Simulation summary

KCuSe (P6₃/mmc, no. 194), neutral vacancy on the Se sublattice, 24-atom cell; HSE06 hybrid DFT; computed maximum gap around the Fermi energy: 0.627 eV; computed energy gap between occupied and unoccupied states: 0.627 eV
ordered Al₀.₂₅Ga₀.₇₅As₀.₂₅Sb₀.₇₅ (Cm, no. 8); DFT (PBEsol); average volume per atom: 27.3 Å³/atom
TiCo (Pnma, no. 62), (100) slab, 7.8 Å film; r2SCAN meta-GGA; density of states within about 0.2 eV of the Fermi energy: 0.840 states/eV per atom
La₂O (P4/mmm, no. 123), (110) slab, 12.8 Å film; r2SCAN meta-GGA; nearest-neighbor distance averaged over all atoms: 2.537 Å; geometric slab thickness excluding atomic radii: 10.63 Å; minimum interatomic distance: 2.430 Å
La₂PtPdP₂ (P6̄m2, no. 187), neutral vacancy on the La sublattice, 24-atom cell, from the pure elements; r2SCAN meta-GGA; ΔE_f: 4.81 eV
ordered Mg₀.₅Cd₀.₅Te (C2/m, no. 12), (010) slab, 6.3 Å film; r2SCAN meta-GGA; nearest-neighbor distance averaged over all atoms: 2.916 Å; geometric slab thickness excluding atomic radii: 4.291 Å; minimum interatomic distance: 2.786 Å
TiMo2Si3Ge3 (C2); r2SCAN meta-GGA; formation enthalpy: -0.29 eV/atom
CoTeMoO6, neutral Co vacancy in a sheet, 36-atom cell; r2SCAN meta-GGA (remark: not the ground state); total spin magnetic moment of the cell: 11 Bohr magnetons; maximum spin magnetic moment on a single atom: 2.951 Bohr magnetons
Co₂B (I4/mcm, no. 140), Al substituting for B, 1 in 8; PET-OMat-S (machine-learned potential); substitutional energy: 1.56 eV
Rb2SiS3 (C2/m), Sr substituting for Rb (5-fold site), 1 in 12; HSE06 hybrid DFT (remark: doubtful: it includes the strain energy of another functional's geometry); substitutional energy: 0.74 eV
Mn₂Sb₂O₇ (Fd3̄m, no. 227), S substituting for O (4-fold site), 1 in 28; r2SCAN meta-GGA (remark: not the ground state); unit-cell edge length a: 10.22 Å; ⟨d⟩ from the doped site to its 4 NNs: 2.434 Å; ΔV/V (per-atom volumes): 2.047 %
LaAu₂AgAl₂ (P3̄m1, no. 164), neutral C interstitial, 24-atom cell, from the pure elements; SevenNet-l3i5 (machine-learned potential); ΔE_f: 1.57 eV
YPdAuIn (F4̄3m, no. 216), neutral vacancy on the Pd sublattice, 32-atom cell, from the pure elements; r2SCAN meta-GGA; ΔE_f: 0.85 eV
Pt2CuAl (P4/mmm), Ca substituting for Pt, 1 in 16; GAM; density of states within about 0.4 eV of the Fermi energy: 0.286 states/eV per atom
Ta₄Cu₃ (P6/mmm, no. 191), neutral Cu-on-Ta antisite defect (14-fold site), 28-atom cell; DFT (PBEsol); density of states within about 0.4 eV of the Fermi energy: 0.835 states/eV per atom
MnCo₈ (I4/mmm, no. 139); PET-OMat-S (machine-learned potential); elastic stiffness c44: 116.9 GPa; Poisson's ratio (Voigt–Reuss–Hill average): 0.286; polycrystalline longitudinal elastic wave velocity v_l: 5.442 km/s; transverse elastic wave velocity in the polycrystal: 2.978 km/s; elastic-constant Debye temperature T_D: 442.6 K